First-principles data

SnPbAs2 in R3m, +2.4% shear strain between [11-20] and [1-100] by rMS-RPBEl → density of states within about 0.2 eV of the Fermi energy 0.456 states/eV per atom, average v<sub>F</sub> 7.887 10⁵ m/s
tetragonal Pb<sub>3</sub>BeS<sub>4</sub> in P4/mmm by r2SCAN → volume 24.8 Å3/atom
trigonal AgCuF<sub>6</sub> in P312 by r2SCAN → volume 12.0 Å3/atom
trigonal InSnCu<sub>2</sub> in P-3m1, P-3m1 atomic arrangement with 25% mixed pairs by r2SCAN+SOC (remark: doubtful: it includes the strain energy of another functional's geometry) → formation energy from the elements 0.01 eV atom⁻¹
LaIr3Ni2 in P6/mmm by N12 → density of states within about 0.2 eV of the Fermi energy 0.876 states/eV per atom, G<sub>Hill</sub> 88.50 GPa, E<sub>VRH</sub> 232.5 GPa, elastic stiffness constant C<sub>11</sub> 316.6 GPa, elastic stiffness constant C<sub>12</sub> 169.9 GPa, elastic stiffness constant C<sub>13</sub> 137.7 GPa
tetragonal VCu in P4/mmm by r2SCAN → density of states within about 0.2 eV of the Fermi energy 1.152 states/eV per atom, average v<sub>F</sub> 3.787 10⁵ m/s, G<sub>Hill</sub> 55.94 GPa, E<sub>VRH</sub> 152.1 GPa, elastic stiffness constant C<sub>11</sub> 242.3 GPa, elastic stiffness constant C<sub>12</sub> 120.0 GPa
trigonal Rh<sub>5</sub>Cu in P-3m1 by optPBE-vdW → density of states within about 0.2 eV of the Fermi energy 1.298 states/eV per atom
monoclinic PdCu<sub>3</sub>Au in Cm, 4 GPa by r2SCAN → volume 13.2 Å3/atom